Simulation summary

orthorhombic Ni3Cu3Ga2 (Pmmm); PET-OMat-S (machine-learned potential) (remark: without LO-TO splitting); top zone-centre optical mode 260 1/cm
orthorhombic MgFePdPt (Pmma), Pmma order with 100% unlike pairs; PBEsol; net magnetic moment μ 0.87 μB per atom
rhombohedral Ru3CuGa4 (R-3m), at 8 GPa; AM05; electronic density of states near the Fermi level (within about 0.2 eV) 0.261 states/eV per atom
Rh6CuNiAl4 (I4/mmm), +1.2% biaxial strain in the (001) plane; PBEsol; lattice strain perpendicular to the (001) planes -1.225 %
NaSbTe2 (Amm2), P1 order with 50% unlike pairs; HSE06; formation energy -0.49 eV per atom
hexagonal RbPbBi (P63mc), +1% biaxial strain in the (11-20) plane; r2SCAN; cell volume per atom 43.3 Å^3/atom
trigonal Pd6PtGe4 (P3m1); PBEsol; electronic density of states near the Fermi level (within about 0.4 eV) 0.348 states/eV per atom
hexagonal Pd3Ni13 (P-6m2), at 10 GPa; PBEsol; cell volume per atom 10.8 Å^3/atom
Li9BiSb2 (Immm), -0.75% biaxial strain in the (001) plane; PBEsol (remark: doubtful); electron band mass 0.36 m_e
Pd2CuIn2 (I4/mmm); PBEsol; formation energy -0.28 eV per atom
orthorhombic Pd2Se3 (Cmcm); LDA (remark: doubtful: it includes the strain energy of another functional's geometry); formation energy -0.25 eV per atom
MoCo4Al5 (P4/mmm), -1.2% biaxial strain in the (001) plane; PBEsol; calculated E_g 0.00 eV